{"compound": "triclinic Al16P10SiAs5", "space_group": "#1", "system": "pair in the close arrangement", "method": "GGA-PBEsol", "remark": "doubtful", "defect pairing energy (negative when pairing is favourable) [eV]": -0.510}
{"compound": "Ca4Pt8Al5GaSi2", "space_group": "C2", "system": "close pair", "method": "HSE06 hybrid DFT", "remark": "doubtful: it includes the strain energy of another functional's geometry", "defect pairing energy (negative when pairing is favourable) [eV]": 0.004}